Simulation summary

1. fluorinated monoclinic HfO2(-111) at a coverage of 18.3 F nm⁻², recoil ejection of F from the surface, 50° off-normal (outward) kick at a random open azimuth to the topmost F with 1 F-Hf bond to the surface, 11.14 eV, one trajectory, 1.31 nm² cell, 0 K: r2SCAN molecular dynamics normal translational energy En of F at time 7.96 fs 3.12 eV, normal translational energy En of F at time 18.35 fs 1.97 eV, normal translational energy En of F at time 30.29 fs 1.53 eV, normal translational energy En of F at time 43.11 fs 1.35 eV, normal translational energy En of F at time 57.76 fs 1.20 eV